Calculations on a-Ti₀.₅₃Ta₀.₃₆Al₀.₁₁O₂.₁₂₅ with r2SCAN+rVV10 (remark: a learned potential made the glass; this method failed its lab check; its conductivities tend to be low) yield an AF thermal conductivity at 100 K of 0.396 W m-1 K-1, an AF thermal conductivity at 150 K of 0.563 W m-1 K-1, an AF thermal conductivity at 200 K of 0.688 W m-1 K-1, an AF thermal conductivity at 250 K of 0.780 W m-1 K-1, an AF thermal conductivity at 400 K of 0.939 W m-1 K-1 and an AF thermal conductivity at 500 K of 0.992 W m-1 K-1.

With r2SCAN+rVV10, we obtain for amorphous Si64Ge36 oxide (remark: a learned potential made the glass) a specific mass of 2.77 g/cm^3.